Calculated properties

- orthorhombic RbY2F7 (space group Cmmm): r²SCAN computed lowest direct bandgap 7.47 eV
- trigonal Th2CTeSe (space group P3m1): r²SCAN+D4 computed lowest direct bandgap 0.41 eV